Calculated properties

transition-state theory on r²SCAN+rVV10 predicts that the reaction O-[C4H12NSi]* + Mo(NtBu)2(NMe2)2 → O-Mo(NtBu)2(NMe2)* + [C4H12NSi]NMe2 (Mo(NtBu)2(NMe2)2 = bis(tert-butylimido)bis(dimethylamido)molybdenum) at a full inhibitor layer of bis(dimethylamino)dimethylsilane (bound by SiMe2(NMe2)2 + H* → SiC4H12N* + C2H7N; 2.1 per nm²) on amorphous SiO2 with 4.1 OH per nm² (1.45 nm² cell, gas at 10 Pa) (remark: not checked against measurements; from a constrained structure, not a true saddle; one patch of a glass that a learned potential made; the slab has a lower form; with estimated vibrations) has a log10 of the net rate per site in s⁻¹, ignoring competing reactions (150 °C) of -24.3, a log10 of the net rate per site in s⁻¹, ignoring competing reactions (250 °C) of -21.2 and a log10 of the net rate per site in s⁻¹, ignoring competing reactions (350 °C) of -19.0.